1. low-density a-InGaZnO<sub>4</sub> model with ρ = 4.75 g·cm⁻³, In atom (bonded to 5 O; 3.76 Å from the defect) at an O vacancy holding one H (charge -1; as H on metal; the missing O was bonded to 2 In and 1 Ga; nearest metals Ga at 1.9 Å, In at 2.0 Å, In at 3.1 Å, Zn at 3.1 Å and In at 3.8 Å): r2SCAN (remark: such values missed their lab check, which had only other elements; a learned potential made the glass; it may ionize in a larger cell; metals trap two of the electrons, and in HSE06 such forms are almost never as stable as charge +1) quadrupole coupling C_Q of ¹¹⁵In -129 MHz, field-gradient asymmetry η 0.60